Computed values

Mo(110)/wz-Al0.67Sc0.33N(0001)/Mo(110) heterostructure under short-circuit conditions, 8 cation planes thick, ordered alloy with zigzag chains of the rarer cation, bcc Mo strained to fit the film, abrupt single-domain model, with Al in place of the metal of the electrode's first plane at its top interface, polarized away from the top interface; r2SCAN+rVV10 (remark: not checked against measurements; an electrode reconstructed); bulk-normalized out-of-plane polarization at the film's midplane: 105 %